Simulation summary

Calculations on AlCl3 adsorbed on bare Nb(110) (coverage 0.81 per nm², intact) with rev-vdW-DF2 (remark: the same calculation in r2SCAN+rVV10 missed its lab check; at best metastable, as a reacted form is lower in r2SCAN+rVV10) yield an adsorption energy with respect to 1/2 Al2Cl6(g) of -1.78 eV.
With rev-vdW-DF2, we obtain for BH3/RuAl(110), clean surface (non-dissociative adsorption, θ = 1.00 nm⁻²) (remark: the same calculation in r2SCAN+rVV10 missed its lab check; partly dissociated, with a bond stretched by over 18%) an adsorption energy with respect to 1/2 B2H6(g) of -1.64 eV.
With HSE06-D3//r2SCAN+rVV10, we obtain for AlMe2Cl adsorbed on fluorinated monoclinic ZrO2(-111), with 18.0 F per nm² (non-dissociative adsorption, θ = 0.75 nm⁻²) (remark: not checked against measurements; the surface is metastable, as it has a lower form; at best metastable, as a reacted form is lower in r2SCAN+rVV10; a bond of the surface opens) an adsorption energy referenced to half a gas-phase [AlMe2Cl]2 molecule of -0.90 eV.
With HSE06-D3//r2SCAN+rVV10, we obtain for Al(CH3)3 on a clean InP(110) slab (non-dissociative adsorption, θ = 0.68 nm⁻²) (remark: the same calculation in r2SCAN+rVV10 missed its lab check) an adsorption energy referenced to ½ (AlMe3)2 of -1.05 eV.
With rev-vdW-DF2, we obtain for AlCl3/TiC(100), clean surface (non-dissociative adsorption, θ = 0.82 nm⁻²) (remark: the same calculation in r2SCAN+rVV10 missed its lab check) an adsorption energy with respect to 1/2 Al2Cl6(g) of -1.70 eV.
With RPBE//r2SCAN+rVV10, we obtain for the reaction GaH(g) → GaH* (adsorption of a growth species) on H-covered AlN(000-1) (H on three top atoms in four, 1.00 nm² cell) (remark: not checked against measurements) an adsorption energy (negative if bound) of -0.80 eV.
Calculations on AlCl3 adsorbed on α-cristobalite SiO2(101) with 4.9 Cl per nm² (non-dissociative adsorption, θ = 0.61 nm⁻²) with HSE06-D3//r2SCAN+rVV10 (remark: not checked against measurements) yield an adsorption energy with respect to 1/2 Al2Cl6(g) of 0.02 eV.
Calculations on AlCl3 on the clean rutile SnO2(110) surface (non-dissociative adsorption, θ = 0.78 nm⁻²) with rev-vdW-DF2//r2SCAN+rVV10 (remark: not checked against measurements; partly dissociated, with a bond stretched by over 18%; depends on the slab's thickness) yield an adsorption energy with respect to 1/2 Al2Cl6(g) of -2.32 eV.
With r2SCAN+rVV10 on rescaled rev-vdW-DF2 geometries, we obtain for atomic Si on the Al-terminated θ-CuAl2(001) surface (1.4 Si atoms/nm², most stable site) (remark: the same calculation in rev-vdW-DF2 missed its lab check on pure metals) an adsorption energy (Si taken from solid Si, negative if exothermic) of 0.04 eV.
Calculations on AlMe3 adsorbed on fluorinated hexagonal La2O3(0001), with 15.0 F per nm² (non-dissociative adsorption, θ = 0.83 nm⁻²) with RPBE-D3//r2SCAN+rVV10 (remark: not checked against measurements; one of several forms of this termination; the surface is metastable, as it has a lower form) yield an adsorption energy referenced to ½ (AlMe3)2 of -0.58 eV.
With HSE06-D3(BJ) on r2SCAN+rVV10 geometries, we obtain for an isolated Ne atom on free-standing pristine single-layer 1H-WSe2 (remark: r2SCAN+rVV10 missed its lab check on the few such cases measured) a physisorption energy (negative if bound) of -0.032 eV and a potential energy at the intrapore minimum (free-gas limit taken as zero) of 7.78 eV.
Calculations on BH3/TiN(100), clean surface (non-dissociative adsorption, θ = 0.86 nm⁻²) with r2SCAN+rVV10 in VASP (remark: this method missed its lab check) yield an adsorption energy with respect to 1/2 B2H6(g) of -1.44 eV.
Calculations on AlCl3 adsorbed on zinc-blende ZnS(110), with one H2S for each top Zn, a third of them split into SH and H (coverage 0.82 per nm², intact) with HSE06-D3//r2SCAN+rVV10 (remark: not checked against measurements) yield an adsorption energy with respect to 1/2 Al2Cl6(g) of -1.06 eV.
Calculations on AlMe3 adsorbed on bare Au(111) (non-dissociative adsorption, θ = 0.86 nm⁻²) with rev-vdW-DF2 (remark: the same calculation in r2SCAN+rVV10 missed its lab check; the real surface's reconstruction is left out) yield an adsorption energy referenced to ½ (AlMe3)2 of -0.33 eV.
With r2SCAN+rVV10 on rescaled rev-vdW-DF2 geometries, we obtain for atomic N on the Si-terminated hexagonal MoSi2(10-11) surface (N at 1.4 at./nm², strongest binding site) (remark: the same calculation in rev-vdW-DF2 missed its lab check on pure metals) an E_ad of N with μ_N = E(NH3) − (3/2) E(H2) (gas-phase molecules, negative if exothermic) of 0.45 eV.
With r2SCAN+rVV10, we obtain for the reaction GaCl(g) → GaCl* (adsorption of a growth species) on bare germanium (001) wafer surface, 2×1 reconstructed (2.56 nm² simulation cell) (remark: not checked against measurements) a ΔE_ads (negative when energetically favorable) of -1.49 eV.